At the r²SCAN+rVV10 level, HCOOH on a β-Si<sub>3</sub>N<sub>4</sub>(0001) substrate with OH and NH areal densities of 6.0 and 6.0 nm⁻², respectively (molecularly adsorbed at 0.67 per nm²) (remark: the surface is metastable, as it has a lower form) shows an adsorption-induced deformation energy of the surface of 0.20 eV, a distortion energy of the adsorbate, E<sub>dist</sub>,ads of 0.04 eV, an interaction term of the adsorption energy, with adsorbate and surface in their deformed geometries of -0.97 eV, an adsorption energy contribution from nonlocal vdW correlation of -0.15 eV, a ZPE change on adsorption of 0.05 eV and a maximum adsorbate vibrational wavenumber (harmonic approximation) of 3233 cm⁻¹.
According to r²SCAN+rVV10, BuOH adsorbed on hydroxylated α-Al2O3(0001), with 15.3 bridging OH per nm² (molecularly adsorbed at 0.73 per nm²) has an adsorption-induced deformation energy of the surface of 0.07 eV, a distortion energy of the adsorbate, E<sub>dist</sub>,ads of 0.04 eV, an interaction term of the adsorption energy, with adsorbate and surface in their deformed geometries of -1.07 eV and an adsorption energy contribution from nonlocal vdW correlation of -0.32 eV.
According to r²SCAN+rVV10, PH<sub>3</sub>/bixbyite-Y<sub>2</sub>O<sub>3</sub>(111) (clean surface) (molecularly adsorbed at 0.52 per nm²) has an adsorption-induced deformation energy of the surface of 0.03 eV, a distortion energy of the adsorbate, E<sub>dist</sub>,ads of 0.03 eV, an interaction term of the adsorption energy, with adsorbate and surface in their deformed geometries of -0.71 eV, an adsorption energy contribution from nonlocal vdW correlation of -0.15 eV, a ZPE change on adsorption of 0.06 eV and a maximum adsorbate vibrational wavenumber (harmonic approximation) of 2469 cm⁻¹.
At the r²SCAN+rVV10 level, an atom of oxygen adsorbed on OH- and H-functionalized Ge(100)-2×1 (one of each on every dimer, OH groups aligned on the same side of the row) (coverage of 0.78 nm⁻²) (remark: a bond of the surface opens) shows an adsorption-induced deformation energy of the surface of 0.90 eV, an interaction term of the adsorption energy, with adsorbate and surface in their deformed geometries of -6.46 eV, an adsorption energy contribution from nonlocal vdW correlation of -0.07 eV, a ZPE change on adsorption of 0.08 eV and a maximum adsorbate vibrational wavenumber (harmonic approximation) of 785 cm⁻¹.
At the r²SCAN+rVV10 level, C2H4 adsorbed on Si(100)-(2×1), with one Cl on each dimer atom (coverage 0.85 per nm², intact) (remark: at best metastable, as a reacted form is lower in r2SCAN+rVV10) shows an adsorption-induced deformation energy of the surface of 0.00 eV, a distortion energy of the adsorbate, E<sub>dist</sub>,ads of 0.00 eV, an interaction term of the adsorption energy, with adsorbate and surface in their deformed geometries of -0.17 eV, an adsorption energy contribution from nonlocal vdW correlation of -0.10 eV, a ZPE change on adsorption of 0.02 eV and a maximum adsorbate vibrational wavenumber (harmonic approximation) of 3222 cm⁻¹.
At the r²SCAN+rVV10 level, SiPh(OMe)3 adsorbed on dried amorphous SiO2, with strained, exposed Si and 1.4 free OH per nm² (molecularly adsorbed at 0.69 per nm²) (remark: one small patch, and a learned potential made the glass; the surface is metastable, as it has a lower form; at best metastable, as a reacted form is lower in r2SCAN+rVV10) shows an adsorption-induced deformation energy of the surface of 1.00 eV, a distortion energy of the adsorbate, E<sub>dist</sub>,ads of 0.33 eV, an interaction term of the adsorption energy, with adsorbate and surface in their deformed geometries of -3.11 eV and an adsorption energy contribution from nonlocal vdW correlation of -0.59 eV.
At the r²SCAN+rVV10 level, TiF<sub>4</sub> adsorbed on a bare CoSi<sub>2</sub>(111) slab with a Si-Co-Si surface trilayer (molecularly adsorbed at 0.91 per nm²) shows an adsorption-induced deformation energy of the surface of 0.19 eV, a distortion energy of the adsorbate, E<sub>dist</sub>,ads of 2.95 eV, an interaction term of the adsorption energy, with adsorbate and surface in their deformed geometries of -4.19 eV, an adsorption energy contribution from nonlocal vdW correlation of -0.35 eV, a ZPE change on adsorption of 0.01 eV and a maximum adsorbate vibrational wavenumber (harmonic approximation) of 768 cm⁻¹.
According to r²SCAN+rVV10, TiCp(OMe)3 adsorbed on bare Cu(111) (molecularly adsorbed at 1.14 per nm²) has an adsorption-induced deformation energy of the surface of 0.12 eV, a distortion energy of the adsorbate, E<sub>dist</sub>,ads of 0.27 eV, an interaction term of the adsorption energy, with adsorbate and surface in their deformed geometries of -1.63 eV and an adsorption energy contribution from nonlocal vdW correlation of -0.84 eV.
According to r²SCAN+rVV10, N<sub>2</sub>H<sub>4</sub> on θ-TaN(0001) with a full NH layer in place of the next N layer (molecularly adsorbed at 1.12 per nm²) (remark: an idealized termination) has an adsorption-induced deformation energy of the surface of 0.04 eV, a distortion energy of the adsorbate, E<sub>dist</sub>,ads of 0.00 eV, an interaction term of the adsorption energy, with adsorbate and surface in their deformed geometries of -0.40 eV, an adsorption energy contribution from nonlocal vdW correlation of -0.18 eV, a ZPE change on adsorption of 0.04 eV and a maximum adsorbate vibrational wavenumber (harmonic approximation) of 3547 cm⁻¹.
At the r²SCAN+rVV10 level, Zr(NMe2)4 adsorbed on a free monolayer of MoS2 (molecularly adsorbed at 0.72 per nm²) shows an adsorption-induced deformation energy of the surface of 0.00 eV, a distortion energy of the adsorbate, E<sub>dist</sub>,ads of 0.37 eV, an interaction term of the adsorption energy, with adsorbate and surface in their deformed geometries of -1.20 eV and an adsorption energy contribution from nonlocal vdW correlation of -0.82 eV.
At the r²SCAN+rVV10 level, bare m-HfO<sub>2</sub>(-111) with adsorbed ZrCl<sub>4</sub> (molecularly adsorbed at 0.76 per nm²) (remark: partly dissociated, with a bond stretched by over 18%) shows an adsorption-induced deformation energy of the surface of 2.58 eV, a distortion energy of the adsorbate, E<sub>dist</sub>,ads of 2.97 eV, an interaction term of the adsorption energy, with adsorbate and surface in their deformed geometries of -9.05 eV, an adsorption energy contribution from nonlocal vdW correlation of -0.70 eV, a ZPE change on adsorption of 0.03 eV and a maximum adsorbate vibrational wavenumber (harmonic approximation) of 420 cm⁻¹.
According to r²SCAN+rVV10, iPrOH adsorbed on TiN(111), with a full layer of O in the places of the next N, and H on one O in three (molecularly adsorbed at 1.08 per nm²) (remark: an idealized termination) has an adsorption-induced deformation energy of the surface of 0.11 eV, a distortion energy of the adsorbate, E<sub>dist</sub>,ads of 0.06 eV, an interaction term of the adsorption energy, with adsorbate and surface in their deformed geometries of -1.01 eV and an adsorption energy contribution from nonlocal vdW correlation of -0.30 eV.
According to r²SCAN+rVV10, NEt3 adsorbed on diamond(100)-(2×1), with one H on each dimer atom (molecularly adsorbed at 0.99 per nm²) has an adsorption-induced deformation energy of the surface of 0.00 eV, a distortion energy of the adsorbate, E<sub>dist</sub>,ads of 0.02 eV, an interaction term of the adsorption energy, with adsorbate and surface in their deformed geometries of -0.51 eV and an adsorption energy contribution from nonlocal vdW correlation of -0.42 eV.
At the r²SCAN+rVV10 level, SiF<sub>4</sub> on Ru(0001)-(1×1)-H with H in fcc hollow sites (molecularly adsorbed at 0.99 per nm²) shows an adsorption-induced deformation energy of the surface of 0.00 eV, a distortion energy of the adsorbate, E<sub>dist</sub>,ads of 0.00 eV, an interaction term of the adsorption energy, with adsorbate and surface in their deformed geometries of -0.28 eV, an adsorption energy contribution from nonlocal vdW correlation of -0.21 eV, a ZPE change on adsorption of 0.01 eV and a maximum adsorbate vibrational wavenumber (harmonic approximation) of 1024 cm⁻¹.
According to r²SCAN+rVV10, CF<sub>2</sub> adsorbate on a bare β-Mo<sub>2</sub>N(001) slab (molecularly adsorbed at 0.69 per nm²) (remark: the surface is metastable, as it has a lower form; at best metastable, as a reacted form is lower in r2SCAN+rVV10; a bond of the surface opens) has an adsorption-induced deformation energy of the surface of 0.44 eV, a distortion energy of the adsorbate, E<sub>dist</sub>,ads of 0.62 eV, an interaction term of the adsorption energy, with adsorbate and surface in their deformed geometries of -3.87 eV, an adsorption energy contribution from nonlocal vdW correlation of -0.22 eV, a ZPE change on adsorption of 0.03 eV and a maximum adsorbate vibrational wavenumber (harmonic approximation) of 1032 cm⁻¹.
At the r²SCAN+rVV10 level, GaMe3 adsorbed on hydroxylated hexagonal La2O3(0001), with 10.0 OH per nm² (molecularly adsorbed at 0.83 per nm²) (remark: one of several forms of this termination; the surface is metastable, as it has a lower form; a bond of the surface opens) shows an adsorption-induced deformation energy of the surface of 0.26 eV, a distortion energy of the adsorbate, E<sub>dist</sub>,ads of 0.42 eV, an interaction term of the adsorption energy, with adsorbate and surface in their deformed geometries of -2.34 eV and an adsorption energy contribution from nonlocal vdW correlation of -0.35 eV.
According to r²SCAN+rVV10, SiCl<sub>4</sub> adsorbed on the clean p(2×2) Si<sub>0.5</sub>Ge<sub>0.5</sub>(100) surface with buckled dimers (molecularly adsorbed at 0.82 per nm²) (remark: one random arrangement of the alloy; at best metastable, as a reacted form is lower in r2SCAN+rVV10) has an adsorption-induced deformation energy of the surface of 0.00 eV, a distortion energy of the adsorbate, E<sub>dist</sub>,ads of 0.00 eV, an interaction term of the adsorption energy, with adsorbate and surface in their deformed geometries of -0.45 eV, an adsorption energy contribution from nonlocal vdW correlation of -0.32 eV, a ZPE change on adsorption of 0.01 eV and a maximum adsorbate vibrational wavenumber (harmonic approximation) of 618 cm⁻¹.
According to r²SCAN+rVV10, SiMe3Cl adsorbed on fluorinated β-Ga2O3(010), with 2.9 terminal F and 8.7 bridging F per nm² (coverage 0.73 per nm², intact) (remark: the surface is metastable, as it has a lower form; at best metastable, as a reacted form is lower in r2SCAN+rVV10) has an adsorption-induced deformation energy of the surface of 0.38 eV, a distortion energy of the adsorbate, E<sub>dist</sub>,ads of 0.10 eV, an interaction term of the adsorption energy, with adsorbate and surface in their deformed geometries of -1.54 eV and an adsorption energy contribution from nonlocal vdW correlation of -0.39 eV.
At the r²SCAN+rVV10 level, atomic Cl adsorbed on bare Ni(100) (coverage 1.04 per nm²) shows an adsorption-induced deformation energy of the surface of 0.11 eV, an interaction term of the adsorption energy, with adsorbate and surface in their deformed geometries of -4.41 eV, an adsorption energy contribution from nonlocal vdW correlation of -0.18 eV, a ZPE change on adsorption of 0.03 eV and a maximum adsorbate vibrational wavenumber (harmonic approximation) of 265 cm⁻¹.
At the r²SCAN+rVV10 level, trisilylamine adsorbed on hydroxylated anatase TiO2(001), with 4.7 terminal OH per nm² (molecularly adsorbed at 0.78 per nm²) (remark: the real surface's reconstruction is left out) shows an adsorption-induced deformation energy of the surface of 1.40 eV, a distortion energy of the adsorbate, E<sub>dist</sub>,ads of 2.49 eV, an interaction term of the adsorption energy, with adsorbate and surface in their deformed geometries of -4.64 eV and an adsorption energy contribution from nonlocal vdW correlation of -0.59 eV.
At the r²SCAN+rVV10 level, NO on the hydroxylated (-111) facet of monoclinic-phase ZrO<sub>2</sub> bearing 4.5 bridging OH nm⁻² (molecularly adsorbed at 0.75 per nm²) shows an adsorption-induced deformation energy of the surface of 0.02 eV, a distortion energy of the adsorbate, E<sub>dist</sub>,ads of 0.00 eV, an interaction term of the adsorption energy, with adsorbate and surface in their deformed geometries of -0.53 eV, an adsorption energy contribution from nonlocal vdW correlation of -0.15 eV, a ZPE change on adsorption of 0.04 eV and a maximum adsorbate vibrational wavenumber (harmonic approximation) of 1932 cm⁻¹.
According to r²SCAN+rVV10, CH<sub>4</sub> on unpassivated GaAs(110) (molecularly adsorbed at 0.74 per nm²) has an adsorption-induced deformation energy of the surface of 0.00 eV, a distortion energy of the adsorbate, E<sub>dist</sub>,ads of 0.00 eV, an interaction term of the adsorption energy, with adsorbate and surface in their deformed geometries of -0.19 eV, an adsorption energy contribution from nonlocal vdW correlation of -0.11 eV, a ZPE change on adsorption of 0.02 eV and a maximum adsorbate vibrational wavenumber (harmonic approximation) of 3144 cm⁻¹.
At the r²SCAN+rVV10 level, AlHMe2 adsorbed on bare Mo(110) (coverage 0.89 per nm², intact) (remark: partly dissociated, with a bond stretched by over 18%; at best metastable, as a reacted form is lower in r2SCAN+rVV10) shows an adsorption-induced deformation energy of the surface of 0.18 eV, a distortion energy of the adsorbate, E<sub>dist</sub>,ads of 3.34 eV, an interaction term of the adsorption energy, with adsorbate and surface in their deformed geometries of -6.42 eV and an adsorption energy contribution from nonlocal vdW correlation of -0.42 eV.
At the r²SCAN+rVV10 level, SiMe3F adsorbed on Ir(111), with a quarter layer of O in fcc hollows (2×2) (molecularly adsorbed at 0.98 per nm²) shows an adsorption-induced deformation energy of the surface of 0.02 eV, a distortion energy of the adsorbate, E<sub>dist</sub>,ads of 0.04 eV, an interaction term of the adsorption energy, with adsorbate and surface in their deformed geometries of -0.78 eV and an adsorption energy contribution from nonlocal vdW correlation of -0.43 eV.
According to r²SCAN+rVV10, H2O2 adsorbed on bare RuAl(110) (coverage 1.00 per nm², intact) (remark: at best metastable, as a reacted form is lower in r2SCAN+rVV10) has an adsorption-induced deformation energy of the surface of 0.05 eV, a distortion energy of the adsorbate, E<sub>dist</sub>,ads of 0.02 eV, an interaction term of the adsorption energy, with adsorbate and surface in their deformed geometries of -0.90 eV, an adsorption energy contribution from nonlocal vdW correlation of -0.17 eV, a ZPE change on adsorption of 0.02 eV and a maximum adsorbate vibrational wavenumber (harmonic approximation) of 3704 cm⁻¹.
According to r²SCAN+rVV10, a trimethylindium molecule adsorbed on the bare (110) surface of In<sub>0.5</sub>Ga<sub>0.5</sub>As (molecularly adsorbed at 0.69 per nm²) (remark: partly dissociated, with a bond stretched by over 18%; the alloy is an ordered stand-in) has an adsorption-induced deformation energy of the surface of 0.69 eV, a distortion energy of the adsorbate, E<sub>dist</sub>,ads of 2.46 eV, an interaction term of the adsorption energy, with adsorbate and surface in their deformed geometries of -4.69 eV and an adsorption energy contribution from nonlocal vdW correlation of -0.39 eV.